Computed values

Crystal & Case & Method & Remark & Gibbs energy of the reactant complex relative to the separated reactants (25 °C) [kJ/mol] & Gibbs energy of the product complex relative to the separated reactants (25 °C) [kJ/mol] \\
\hline
aqueous-phase Si–Cl bond breaking induced by the OH⁻ ion in Si(SiH3)3–Cl (model cluster for halogen-etched silicon) & cluster-continuum, 1 added explicit waters, etchant at 1 M, direct pathway without adduct intermediate & ωB97M-V/C-PCM//B3LYP-D4 & this method missed its lab check; with so few waters the separated reactants lie too high, so the etchant seems too reactive & 30.1 & -129.2 \\